Simulation summary

With r2SCAN+rVV10, we obtain for cubic CaSe(100) grown on cubic SrZrO3(100), lattice match 2 an ideal work of separation (W_sep) of 0.845 J m-2, a shortest interatomic distance across the interface of 2.38 Å and an interfacial dipole energy of 0.511 eV.
Calculations on rhombohedral Bi3Se4(0001) grown on tetragonal WO3(001) with r2SCAN+rVV10 (remark: this method failed a lab check: work of separation) yield an ideal work of separation (W_sep) of 0.377 J m-2.
With r2SCAN+rVV10, we obtain for Pnnm CrB4(101) on F-43m ZnS(110), fit 2 (remark: this method failed a lab check: work of separation) an ideal work of separation (W_sep) of 0.865 J m-2.
With r2SCAN+rVV10, we obtain for δ-Ni2Si(100) grown on hexagonal Li3As(10-10), lattice match 3 (remark: this method failed a lab check: work of separation) an ideal work of separation (W_sep) of 1.64 J m-2.
Calculations on Fm-3m VN(100) on Immm Li2PdO2(011) with r2SCAN+rVV10 (remark: this method failed a lab check: work of separation) yield an ideal work of separation (W_sep) of 1.07 J m-2.
With r2SCAN+rVV10, we obtain for Fm-3m NaF(100) on P212121 GeF2(011) an ideal work of separation (W_sep) of 0.341 J m-2, a shortest interatomic distance across the interface of 2.10 Å and an interfacial dipole energy of -0.552 eV.
With r2SCAN+rVV10, we obtain for trigonal TiSe2(0001) grown on pyrochlore Bi2Ru2O7(111), lattice match 2 an ideal work of separation (W_sep) of 0.597 J m-2, a shortest interatomic distance across the interface of 2.83 Å and a contact potential difference Φ(TiSe2) − Φ(Bi2Ru2O7) of 1.74 eV.
With r2SCAN+rVV10, we obtain for 1T'-MoTe2(001) grown on rock-salt MgO(100) (remark: this method failed a lab check: work of separation) an ideal work of separation (W_sep) of 0.387 J m-2.
Calculations on rhombohedral GeTe(11-20) grown on orthorhombic Zn2SnO4(010) [spinel (110)] with r2SCAN+rVV10 yield an ideal work of separation (W_sep) of 1.39 J m-2, a shortest interatomic distance across the interface of 1.92 Å and an interfacial dipole energy of 0.558 eV.
Calculations on cubic NaCl(100) grown on tetragonal LaOF(001) with r2SCAN+rVV10 yield an ideal work of separation (W_sep) of 0.866 J m-2, a shortest interatomic distance across the interface of 2.14 Å and an interfacial dipole energy of -1.52 eV.
Calculations on rhombohedral ZnSnF6(01-12) grown on hexagonal CuAlO2(11-20) with r2SCAN+rVV10 yield an ideal work of separation (W_sep) of 0.650 J m-2, a shortest interatomic distance across the interface of 1.84 Å and an interfacial dipole energy of 1.03 eV.
Calculations on cubic SrHg(110) grown on cubic SrF2(110) with r2SCAN+rVV10 (remark: this method failed a lab check: work of separation) yield an ideal work of separation (W_sep) of 0.864 J m-2.
With r2SCAN+rVV10, we obtain for tetragonal MoSi2(001) grown on rhombohedral GaF3(11-20), lattice match 2 (remark: this method failed a lab check: work of separation) an ideal work of separation (W_sep) of 1.39 J m-2.
Calculations on fcc Al(111) grown on orthorhombic AlGaN2(100) [wurtzite (11-20)] with r2SCAN+rVV10 (remark: this method failed a lab check: work of separation) yield an ideal work of separation (W_sep) of 2.14 J m-2.
With r2SCAN+rVV10, we obtain for tetragonal ZrO2(101) grown on orthorhombic Ag2GeS3(100) an ideal work of separation (W_sep) of 0.395 J m-2, a shortest interatomic distance across the interface of 2.42 Å and an interfacial dipole energy of 0.388 eV.
Calculations on Fm-3m K2Te(111) on P63/mmc Na3P(10-10) with r2SCAN+rVV10 yield an ideal work of separation (W_sep) of 0.285 J m-2, a shortest interatomic distance across the interface of 3.05 Å and an interfacial dipole energy of -0.362 eV.
Calculations on rock-salt LiI(100) grown on cubic ScNiBi(110) with r2SCAN+rVV10 yield an ideal work of separation (W_sep) of 0.654 J m-2, a shortest interatomic distance across the interface of 2.61 Å and an interfacial dipole energy of -1.69 eV.
Calculations on Pmmn Ag3Sn(001) on I41/amd ZrSiO4(110) with r2SCAN+rVV10 (remark: this method failed a lab check: work of separation) yield an ideal work of separation (W_sep) of 0.504 J m-2.
Calculations on orthorhombic MoO3(100) grown on orthorhombic SiSe2(010) with r2SCAN+rVV10 yield an ideal work of separation (W_sep) of 0.152 J m-2, a shortest interatomic distance across the interface of 3.12 Å and an interfacial dipole energy of 1.09 eV.
With r2SCAN+rVV10, we obtain for grossite CaAl4O7(11-1) grown on cubic InSb(110) an ideal work of separation (W_sep) of 0.615 J m-2, a shortest interatomic distance across the interface of 2.02 Å and an interfacial dipole energy of 0.159 eV.
With r2SCAN+rVV10, we obtain for Fm-3m NaF(100) on Fm-3m RbCl(100) an ideal work of separation (W_sep) of 0.215 J m-2, a shortest interatomic distance across the interface of 3.10 Å and an interfacial dipole energy of 0.416 eV.
Calculations on orthorhombic PdSi(111) grown on cubic CaO(100), lattice match 2 with r2SCAN+rVV10 (remark: this method failed a lab check: work of separation) yield an ideal work of separation (W_sep) of 1.09 J m-2.
Calculations on Fd-3m Bi2Ru2O7(100) on Fm-3m HfN(100) with r2SCAN+rVV10 yield an ideal work of separation (W_sep) of 3.33 J m-2, a shortest interatomic distance across the interface of 1.89 Å and a contact potential difference Φ(Bi2Ru2O7) − Φ(HfN) of 2.27 eV.
With r2SCAN+rVV10, we obtain for fcc Ag(110) grown on skutterudite IrAs3(110), lattice match 3 (remark: this method failed a lab check: work of separation) an ideal work of separation (W_sep) of 2.05 J m-2.
With r2SCAN+rVV10, we obtain for WC-type MoP(10-10) grown on tetragonal SnO2(110), lattice match 3 (remark: this method failed a lab check: work of separation) an ideal work of separation (W_sep) of 1.87 J m-2.
With r2SCAN+rVV10, we obtain for Fd-3m ZnRh2O4(110) on Fm-3m ZrO2(110) an ideal work of separation (W_sep) of 2.74 J m-2, a shortest interatomic distance across the interface of 1.94 Å and an interfacial dipole energy of 1.55 eV.
Calculations on tetragonal MgF2(110) grown on orthorhombic KO(110), lattice match 3 with r2SCAN+rVV10 yield an ideal work of separation (W_sep) of 1.04 J m-2, a shortest interatomic distance across the interface of 1.97 Å and an interfacial dipole energy of 3.13 eV.
With r2SCAN+rVV10, we obtain for cubic KBr(110) grown on cubic SiGe(110) an ideal work of separation (W_sep) of 0.369 J m-2, a shortest interatomic distance across the interface of 2.45 Å and an interfacial dipole energy of -2.82 eV.
Calculations on P42/mnm CrO2(100) on P42/mnm TiO2(100) with r2SCAN+rVV10 (remark: this method failed a lab check: work of separation) yield an ideal work of separation (W_sep) of 2.55 J m-2.
Calculations on Fm-3m Li2S(111) on F-43m GaP(111)B, fit 2 with r2SCAN+rVV10 yield an ideal work of separation (W_sep) of 0.879 J m-2, a shortest interatomic distance across the interface of 2.35 Å and an interfacial dipole energy of -2.52 eV.
With r2SCAN+rVV10, we obtain for cubic LiCl(100) grown on monoclinic LuNbO4(010) an ideal work of separation (W_sep) of 0.874 J m-2, a shortest interatomic distance across the interface of 1.94 Å and an interfacial dipole energy of -0.298 eV.
Calculations on cubic Li2S(111) grown on orthorhombic Au2O3(010) with r2SCAN+rVV10 yield an ideal work of separation (W_sep) of 1.96 J m-2, a shortest interatomic distance across the interface of 1.80 Å and an interfacial dipole energy of -2.57 eV.